ZnAt2 [P-3m1]; LDA; bulk modulus 24 GPa
orthorhombic WGe₃O₈ [Immm]; PBEsol; bulk modulus 198 GPa